Simulation summary

* Ca1 H1 Mg1 P1 [No. 166]: r²SCAN shear modulus (Hill average) 41.24 GPa, Young's modulus (Hill average) 98.95 GPa, elastic constant C11 117.3 GPa, elastic constant C12 36.15 GPa, elastic constant C13 27.25 GPa
* Fe2Ni3Pd4 [C2/m]: PET-OMat-S (machine-learned potential) shear modulus (Hill average) 69.76 GPa, Young's modulus (Hill average) 177.1 GPa, Poisson's ratio (Hill average) 0.269, longitudinal speed of sound in a polycrystal 4.700 km/s, transverse speed of sound in a polycrystal 2.641 km/s, elastic Debye temperature 370.6 K
* As1 C4 Cr6 P3 Ti2 [No. 8]: SevenNet-0 (machine-learned potential) shear modulus (Hill average) 56.26 GPa, Young's modulus (Hill average) 152.8 GPa, Poisson's ratio (Hill average) 0.358, longitudinal speed of sound in a polycrystal 6.663 km/s, transverse speed of sound in a polycrystal 3.137 km/s, elastic Debye temperature 468.1 K
* Ag1 Cu8 [No. 162]: PET-OMat-S (machine-learned potential) shear modulus (Hill average) 40.07 GPa, Young's modulus (Hill average) 109.2 GPa, energy relative to the I4/mmm structure 9.69 meV/atom, Poisson's ratio (Hill average) 0.363, longitudinal speed of sound in a polycrystal 4.522 km/s, transverse speed of sound in a polycrystal 2.099 km/s
* Cl6 Co1 K1 Y1 [No. 149]: GGA-PBEsol shear modulus (Hill average) 7.31 GPa, Young's modulus (Hill average) 19.31 GPa, elastic constant C11 37.71 GPa, elastic constant C12 17.79 GPa, elastic constant C13 13.07 GPa, elastic constant C33 16.89 GPa
* Al3 As1 In2 Sb4 [No. 160]: GGA-PBEsol shear modulus (Hill average) 25.90 GPa, Young's modulus (Hill average) 66.52 GPa, elastic constant C11 90.38 GPa, elastic constant C12 34.76 GPa, elastic constant C13 28.60 GPa, elastic constant C33 97.24 GPa
* Ag1 Cu7 [No. 225], constrained to the Pd7Ag lattice: PET-OMAD-S (machine-learned potential) shear modulus (Hill average) 19.06 GPa, Young's modulus (Hill average) 50.52 GPa, elastic constant C11 62.15 GPa, elastic constant C12 41.30 GPa, elastic constant C44 28.52 GPa, Poisson's ratio (Hill average) 0.326
* As2 Ba2 Cu1 Li1 [No. 187]: PET-OMat-S (machine-learned potential) shear modulus (Hill average) 29.34 GPa, Young's modulus (Hill average) 71.92 GPa, elastic constant C11 87.34 GPa, elastic constant C12 23.29 GPa, elastic constant C13 25.49 GPa, elastic constant C33 71.44 GPa
* RbTlSc2Se4 [P-6m2], on the lattice of RbTlSc2S4: GGA-PBEsol shear modulus (Hill average) 36.58 GPa, Young's modulus (Hill average) 94.68 GPa, elastic constant C11 107.9 GPa, elastic constant C12 52.54 GPa, elastic constant C13 59.19 GPa
* Al1 Mg5 Ni6 [No. 71], constrained to the Mg5Pt6Al lattice: MACE-MPA-0 (machine-learned potential) shear modulus (Hill average) 29.30 GPa, Young's modulus (Hill average) 72.12 GPa, Poisson's ratio (Hill average) 0.231, longitudinal speed of sound in a polycrystal 4.338 km/s, transverse speed of sound in a polycrystal 2.567 km/s, elastic Debye temperature 339.0 K
* Sr4Sn3O10 [I4/mmm]: MACE-MPA-0 (machine-learned potential) shear modulus (Hill average) 74.68 GPa, Young's modulus (Hill average) 188.0 GPa, elastic constant C11 245.5 GPa, elastic constant C12 61.04 GPa, elastic constant C13 76.52 GPa, elastic constant C33 249.6 GPa
* MgSb2 [Cmce]: GGA-PBEsol shear modulus (Hill average) 20.51 GPa, Young's modulus (Hill average) 53.40 GPa, Poisson's ratio (Hill average) 0.302, longitudinal speed of sound in a polycrystal 3.681 km/s, transverse speed of sound in a polycrystal 1.960 km/s, elastic Debye temperature 215.3 K
* Cu1 Ge2 Mn1 Sr1 [No. 119]: MACE-MPA-0 (machine-learned potential) shear modulus (Hill average) 37.17 GPa, Young's modulus (Hill average) 92.55 GPa, elastic constant C11 114.0 GPa, elastic constant C12 17.88 GPa, elastic constant C13 46.64 GPa, elastic constant C33 94.52 GPa
* Cd1 Ge1 Na2 S4 [No. 31]: PET-MAD-S 1.6 (machine-learned potential) shear modulus (Hill average) 6.99 GPa, Young's modulus (Hill average) 19.73 GPa, Poisson's ratio (Hill average) 0.411, longitudinal speed of sound in a polycrystal 3.945 km/s, transverse speed of sound in a polycrystal 1.536 km/s, elastic Debye temperature 176.9 K
* C8H10Se4 [No. 4]: MACE-MPA-0+D3(BJ) (machine-learned potential) shear modulus (Hill average) 2.68 GPa, Young's modulus (Hill average) 7.23 GPa, Poisson's ratio (Hill average) 0.351
* CrCdO2 [R-3m]: PET-OMat-S (machine-learned potential) shear modulus (Hill average) 39.72 GPa, Young's modulus (Hill average) 107.4 GPa, elastic constant C11 211.3 GPa, elastic constant C12 58.31 GPa, elastic constant C13 71.86 GPa, elastic constant C33 268.8 GPa